Computed values

At the optB88-vdW//r2SCAN+rVV10 level, the reaction phenol → C6H5O* + H* (by C-H scission, with the H going to the surface's N) on bare (100) face of TiN (lateral cell area: 1.16 nm²) (remark: not checked against measurements) shows a reaction energy from the separated reactants to the adsorbed products of 0.11 eV.
At the optB88-vdW//rev-vdW-DF2 level, C2H2* → CHC* + H* on I-precovered Al/Ni-terminated NiAl(110) (3.2 I/nm²) (simulation cell of 0.94 nm² in the surface plane) (remark: not checked against measurements) shows a ΔrE for separately adsorbed species of 0.59 eV.